Computed values

PBEsol gives InGa2Al2P5 (space group Cm) a softest optical mode frequency at q = 0 (negative if unstable) of 68.09 1/cm.
PBEsol predicts that hexagonal Ga5Sr (space group P6/mmm, no. 191) has a softest optical mode frequency at q = 0 (negative if unstable) of 66.07 1/cm.
PBEsol predicts that tetragonal Al4Ga4Mg5 (space group I4/m, no. 87) has a softest optical mode frequency at q = 0 (negative if unstable) of 69.58 1/cm.
SevenNet-l3i5 (machine-learned potential) gives rhombohedral Ag3Mg4Ge (space group R-3m, no. 166) a softest optical mode frequency at q = 0 (negative if unstable) of 48.24 1/cm.
PET-OMat-S (machine-learned potential) predicts that Nb2WMoC4 (space group P3m1) has a softest optical mode frequency at q = 0 (negative if unstable) of 101.0 1/cm.
optB88-vdW gives monoclinic TaNaOCl4 (space group C2/m, no. 12) a softest optical mode frequency at q = 0 (negative if unstable) of 15.62 1/cm.
MACE-MPA-0 (machine-learned potential) gives orthorhombic CuCo7 (space group Imm2, no. 44) a softest optical mode frequency at q = 0 (negative if unstable) of 99.74 1/cm.
PBEsol gives tetragonal AlIn2PSb2 (space group I-4m2, no. 119) a softest optical mode frequency at q = 0 (negative if unstable) of 46.75 1/cm.